Computed values

InGaZnO<sub>4</sub> (amorphous, low density, 5.24 g/cm³), O atom (neighbours In at 1.97 Å (which has 4 O), Zn at 2.01 Å (4 O), In at 2.07 Å (5 O)), defect-free, quenched sample 7, 1 eV broadening, energy scale calibrated to ZnO's measured peak
functional: r2SCAN with a full core hole
remark: not checked against measurements; a learned potential made the glass
peak cross-section of the O K-edge absorption (1st of 3 peaks): 0.70 Mb
peak cross-section of the O K-edge absorption (2nd of 3 peaks): 0.77 Mb
peak cross-section of the O K-edge absorption (3rd of 3 peaks): 0.47 Mb